compound; space group; functional; volume per atom [A^3/atom]
Ag2AuRhS4; Pbam, No. 55; r2SCAN; 19.6